Simulation summary

* stannite Cu2ZnGeTe4, germanium-site niobium (NbGe), 1 of 5 replaced: DFT-PBEsol (remark: doubtful) energy of substitution 0.8 eV
* cubic MnAuCuAl(110) surface (space group F-43m), slab thickness = 4.3 Å: DFT (LDA) (remark: doubtful: it includes the strain energy of another functional's geometry) surface formation energy 1.8 J m-2
* orthorhombic Mo6Ag(010) surface (space group Fmmm), slab thickness = 11.0 Å: r2SCAN+D3(BJ)-ATM vacuum work function 4.6 eV
* monoclinic Zr4TaS10 (space group C2/m): rVV10 (remark: without LO-TO splitting) highest Γ-point phonon frequency 335 cm-1
* tetragonal Zr5TiZn4 (space group P4/mmm): HSE12 calculated energy gap 0.0 eV
* tetragonal IrNi8 (space group I4/mmm), neutral antisite iridium on the nickel sublattice (IrNi) (next to 1 Ir and 11 Ni), 27-atom cell, Ni-rich growth conditions: PET-OMat-S (machine-learned potential) E_f 0.0 eV
* CoRhF6 (space group R-3), (11-20) surface, 12.4 Å film: DFT-PBEsol vacuum work function 7.4 eV
* tetragonal LuCuAs2 (space group P4/nmm): DFT (r2SCAN) formation energy -0.9 eV per atom
* TeAsCl, neutral Te vacancy in a sheet, 36-atom cell: HISS calculated widest gap in the density of states around E_F 1.988 eV, calculated E_gap (HOMO-LUMO) 1.988 eV
* SnGeBi4Se8 (space group Cm), sheet, 1 layer: rev-vdW-DF2 formation energy -0.3 eV per atom
* monoclinic Hf8C3N4 (space group C2/m), hafnium-site tin (SnHf) (next to 1 C and 4 N), 1 of 16 replaced: hybrid DFT (HSE06) density of electronic states g(E) within roughly 0.4 eV on either side of the Fermi level 0.219 states/eV per atom
* CdBiSb (space group P1), neutral Bi-on-Cd antisite (site 2 of 2), 36-atom cell, from the pure elements: DFT-PBEsol E_f 0.0 eV
* monoclinic InAl2N2As (space group Cm): DFT (LDA) density of electronic states g(E) within roughly 0.4 eV on either side of the Fermi level 0.061 states/eV per atom
* hexagonal CaZnSi(11-20) surface (space group P63/mmc), slab thickness = 8.4 Å: DFT-PBEsol IP 3.6 eV
* monoclinic GaAl5As4Sb2 (space group P2), aluminum-site magnesium (MgAl) (site 1 of 3), 1 of 10 replaced: hybrid DFT (HSE06) energy of substitution 0.9 eV
* tetragonal NbAu (space group P4/mmm): mBEEF density of electronic states g(E) within roughly 0.2 eV on either side of the Fermi level 0.722 states/eV per atom, average v_F 5.972 10⁵ m/s
* monoclinic FeSbSe(010) surface (space group P21/c), slab thickness = 9.0 Å: HISS calculated energy gap 0.4 eV
* tetragonal indium bismuthide(100) surface (space group P4/nmm), slab thickness = 4.9 Å: DFT (LDA) (remark: doubtful: it includes the strain energy of another functional's geometry) surface formation energy 0.5 J m-2
* orthorhombic NbTa5W3 (space group Imm2): SCAN+rVV10 (remark: doubtful: it includes the strain energy of another functional's geometry) NbW8–NbTa8 mixing energy (I4/mmm endmembers as reference) -61.98 meV atom⁻¹
* trigonal CsMnBiCl6(11-20) surface (space group P312), slab thickness = 10.2 Å: r2SCAN+rVV10 net magnetic moment μ 0.6 μ_B/atom
* orthorhombic TiMo3(010) surface (space group Immm), slab thickness = 6.6 Å: DFT (r2SCAN) mean NN distance 2.655 Å, vertical distance between the film's topmost and bottommost nuclei 4.448 Å, minimum distance between any two atoms 2.636 Å
* RaSr2F6 (space group I4/mmm), (100) surface, 6.3 Å film: HLE16 EA 1.2 eV
* NbRhPtCu (space group I-4m2): DFT-PBEsol c13 206.4 GPa, c33 366.9 GPa, c44 121.1 GPa, ν_H 0.324, polycrystalline longitudinal sound velocity 5.389 km/s, transverse sound velocity v_t of the polycrystalline aggregate 2.749 km/s
* monoclinic Ag10CuAu3 (space group Pm): EAM (force field) G_Hill 32.29 GPa, isotropic Young's modulus in the Voigt–Reuss–Hill (VRH) scheme 88.50 GPa, highest Gamma-point phonon wavenumber of the calculated cell 179.6 cm-1, Ag5Cu2–Ag5Au2 mixing energy (R-3m endmembers as reference) -20.69 meV atom⁻¹, ν_H 0.370, polycrystalline longitudinal sound velocity 3.569 km/s
* HgZn3Se4 (space group P3m1): DFT-PBEsol formation energy -0.5 eV per atom
* CsNaMg2Sb2 (space group C2/m): DFT (r2SCAN) volume 33 Å³/atom
* triclinic In2Al5GeSb6 (space group P1), short dopant–dopant distance: vdW-DF2 calculated E_gap (HOMO-LUMO) 0.000 eV
* tetragonal KC (space group I41/acd), carbon-site boron (BC), 1 of 16 replaced: N12 (remark: doubtful: it includes the strain energy of another functional's geometry) energy of substitution 2.6 eV
* orthorhombic Co2FeIn (space group Immm): hybrid DFT (HSE06) calculated energy gap 0.0 eV
* 2H-tantalum disulfide, two-dimensional structure, 3 monolayers: DFT (r2SCAN) (remark: doubtful: the average over energy may be far from the value at the Fermi level itself, and can even change the other way) density of electronic states g(E) within roughly 0.2 eV on either side of the Fermi level 0.758 states/eV per atom
* CaScTaIr2 (space group I-4m2), (100) surface, 6.5 Å film: DFT (r2SCAN) vacuum work function 3.7 eV
* triclinic CuFeCl3Br (space group P1), neutral chlorine vacancy (VCl) (site 3 of 3), supercell size: 24 atoms, reference: pure elements: DFT (r2SCAN) (remark: doubtful: it includes the strain energy of another functional's geometry) E_f 2.3 eV